Simulation summary

| Crystal | Symmetry | Case | Theory | Remark | Result |
|---|---|---|---|---|---|
| amorphous gallium zinc oxide with an atomic Ga:Zn ratio of 2:1 | - | Ga atom (bonded to 4 O; 2.62 Å from the defect) at interstitial H (charge -1; as a hydroxyl; nearest metals Ga at 2.5 Å, Ga at 2.5 Å, Ga at 2.6 Å, Ga at 3.0 Å and Ga at 3.1 Å) | r2SCAN meta-GGA | not checked against measurements; a learned potential made the glass; metals trap two of the electrons; includes a lasting rearrangement of the glass; without the cell's charged background, about 0.2 eV higher per unit of positive charge; with the core hole its sign may differ | Ga 1s BE shift (initial state only) vs. mean Ga BE of the defect-free film -0.14 eV; initial-state contribution to the Ga 1s binding energy shift, referenced to the same atom with no defect present 0.12 eV |
| amorphous In-Ga-Zn-O (In:Ga:Zn = 1:4:1) | - | Ga atom (neighbours O at 1.85, 1.86, 1.86 and 1.89 Å; nearest metal Ga at 3.17 Å; 4.64 Å from the defect) at an O vacancy holding one H (charge 0; as H on metal; the missing O was bonded to 3 Ga; nearest metals Ga at 1.8 Å, Ga at 2.1 Å, Ga at 2.3 Å, Zn at 2.8 Å and Ga at 3.1 Å) | r2SCAN meta-GGA | not checked against measurements; a learned potential made the glass; this method's Ga and In couplings were 30 to 70% too small in two measured radicals; the isotropic part lacks core polarization; this form is never the stable one in HSE06 | isotropic component of the ⁶⁹Ga hyperfine coupling tensor 147 MHz; ⁶⁹Ga principal hyperfine coupling (smallest in magnitude) 143 MHz; principal value of A(⁶⁹Ga) with the second-largest magnitude 144 MHz; largest-magnitude principal value of the ⁶⁹Ga hyperfine tensor 154 MHz |
| AbbA BccB → AbbA CaaC sliding of GaSe-type In2SSe (Se-In-In-S from the bottom) on GaSe-type In2SSe (S-In-In-Se from the bottom) | - | stacking sequence read from the bottom up, capital letters denote anions | optB86b-vdW | the same calculation in r2SCAN+rVV10 missed its lab check; sensitive to the choice of valence shells | domain wall width w_shear (FK model) 3.52 nm |
| amorphous In-Ga-Zn oxide (In:Ga:Zn = 2:1:2) | - | O atom (bonded to 1 In, 1 Ga and 2 Zn at 1.88 to 2.25 Å), defect-free, quenched sample 6 | r2SCAN with semicore states | such values missed their lab check; a learned potential made the glass | ¹⁷O quadrupolar coupling constant C_Q 3.24 MHz |
| first transition state for Si-N bond cleavage in the silicon nitride cluster model Si(OH)3-NH2 by HF in water | - | 4 further explicit waters, etchant at 1 mol/L, associative path; at this point: Si-F forms | ωB97M-V/SMD//B3LYP-D4 | - | Si-N Wiberg bond order (bond to the leaving group) 0.49; central Si atomic charge (IAO) 1.90 e; intrinsic atomic orbital (IAO) charge of the departing nitrogen -0.78 e; WBI of the forming Si–F bond 0.16 |
| the reaction Al(C2H5)3Cl* + Cu* → Al(C2H5)2Cl* + Cu(C2H5)* on Al/Cu-terminated η2-CuAl(001) (axes b < c < a) | - | - | rev-vdW-DF2 | the saddle is only one stage's, and another may be higher; DFT didn't follow the whole path | Al–C distance in the transition state, breaking bond 3.03 angstrom; TS C···Cu distance (bond formation) 1.97 angstrom; abs(ν_imag) at the TS, rigid slab 48 cm-1; Q_ads^TS (Bader, net) -0.92 e; zero-point energy contribution to the forward activation barrier -0.04 eV |
| gas-phase dissociative ionization e⁻ + PtCpMe3 → PtCpMe2 + CH3⁺ + 2 e⁻ | - | - | r2SCAN-D4//ωB97X-D3(BJ) | not checked against measurements | 0 K thermochemical limit for the reaction 12.21 eV |
| rutile SnO2 | P42/mnm | vacancy of Sn, net spin 2 μB at charge -2 and 1 μB at charge -3 | DD-r2SCAN | one charge is never the lowest (negative U); such values missed their lab check | spectral width of the emission at T = 0 K (h⁺ capture, initial q = -3) 0.49 eV |
| amorphous In-Zn oxide (In:Zn = 2:1) | - | O atom (bonded to 3 In; 2.66 Å from the defect) at an O vacancy (charge +2; the missing O was bonded to 4 In and 1 Zn; nearest metals Zn at 2.3 Å, In at 2.4 Å, In at 2.4 Å, In at 2.5 Å and In at 2.8 Å) | LAK on r2SCAN geometries | such values missed their lab check; a learned potential made the glass; includes a lasting rearrangement of the glass | ¹⁷O quadrupolar coupling constant C_Q 5.56 MHz |
| monoclinic HfO2 | - | Ba_Hf–Ti_Hf, charge -3, spin 1/2, about C1 symmetry, nucleus: O with 1 Ti at 1.83 Å, 1 Hf at 2.03 Å and 1 Ba at 2.40 Å, 1.83 Å from the atom with the most spin | r2SCAN on HSE06 geometries | - | nuclear quadrupole coupling constant of ¹⁷O 2.11 MHz; net spin within the atom's Voronoi cell -0.019 electrons |
| 2H-MoTe2 | P63/mmc | Be on Mo's site | r2SCAN+rVV10 | this charge state isn't settled | Bader charge on Be for defect charge state q = +2 1.38 e; Bader charge on Be for defect charge state q = +1 1.37 e; Bader charge on Be for defect charge state q = 0 1.39 e; Bader charge on Be for defect charge state q = -1 1.42 e |
| the gas-phase dissociative ionization e⁻ + CrCp(CO)2(NO) → CrCp(CO)2⁺ + NO + 2 e⁻ | - | - | r2SCAN-D4//ωB97X-D3(BJ) | not checked against measurements; the double hybrid and the other functionals disagree | 0 K thermochemical limit for the reaction 10.07 eV |